{"formula": "monoclinic LiSrBr3", "sg": "No. 15", "xc": "r²SCAN+rVV10", "electron DOS mass mde [m0]": 0.37, "NC (300 K) [cm⁻³]": 5.7e+18, "spacing of the two lowest CBs [eV]": 0.49, "mh [m0]": 2.4, "density-of-states mass md* for holes [m0]": 2.8, "effective density of states for holes at T = 300 K [cm⁻³]": 1.2e+20}